Task: estimate the r²SCAN-D4//ωB97X-D3(BJ) result for F-atom loss on electron ionization of gaseous CHF2CF2CHF2 (products: CHF2CF2CHF⁺ + F + 2 e⁻) (parent molecule: 1,1,2,2,3,3-hexafluoropropane).
Answer: thermochemical threshold at 0 K 14.05 eV

Q: What does ωB97M(2)//PBE0-D3(BJ) give for the gas-phase reaction BMe3(NHMe2) → BMe3 + HNMe2 (remark: this method missed its lab check)?
A: The bond dissociation enthalpy, ΔH_298 is 82.1 kJ/mol.